Computed values

r2SCAN+rVV10 run on La4N2SeS2 in C2/m, No. 12 finished: hole effective mass mh* at 28° from the (100) normal = 0.37 m_0, mh* along b = 2.1 m_0, hole effective mass along a direction 13° from [10−1] = 4.1 m_0
r2SCAN+rVV10 run on C18H22CoN4O16 in P-1 finished: hole effective mass along a = 21 m_0
r2SCAN+rVV10 run on PdC8O2N2H10I2 in P-1, No. 2 finished: hole effective mass along a direction 8° from [01−1] = 1.5 m_0, hole effective mass along a direction 13° from [011] = 2.4 m_0, hole effective mass mh* at 4° from the (100) normal = 22 m_0
r2SCAN+U run on Sr2Fe2(PO4)3F2 in P-1, No. 2 finished: hole effective mass along a direction 12° from [011] = 9.0 m_0, hole effective mass along a direction 21° from [1−11] = 10 m_0, hole effective mass along a direction 22° from [110] = 19 m_0
r2SCAN+rVV10 run on Ga2BiP in I-42d, No. 122 finished: mh* (ab plane) = 0.36 m_0, effective mass of holes in the c direction = 0.15 m_0
r2SCAN run on Ga4Se3 in Pnnm, No. 58 finished: mh* along b = 0.21 m_0, effective mass of holes in the c direction = 0.87 m_0, hole effective mass along a = 1.2 m_0
r2SCAN run on RbLi2Ga2(BO3)3 in P2/c finished: mh* along b = 8.2 m_0
r2SCAN+rVV10 run on K2VP2S7 in C2/m, No. 12 finished: mh* along b = 4.6 m_0, effective mass of holes in the c direction = 8.0 m_0
r2SCAN+rVV10 run on CuAlBr3Cl in P1, No. 1 finished: hole effective mass along a direction 4° from [110] = 6.6 m_0, hole effective mass along a direction 3° from [1−10] = 17 m_0, hole effective mass at 3° from the normal to the ab plane = 35 m_0
r2SCAN run on NpAm6O12 in R-3 finished: mh* (ab plane) = 8.4 m_0, effective mass of holes in the c direction = 3.5 m_0
r2SCAN+rVV10 run on NaLaSeS in R3m finished: mh* (ab plane) = 2.2 m_0, effective mass of holes in the c direction = 1.2 m_0
r2SCAN+rVV10 run on Rb2PmSmTe4 in P2/m finished: mh* along b = 0.39 m_0, hole effective mass along a = 0.39 m_0, effective mass of holes along c* = 2.3 m_0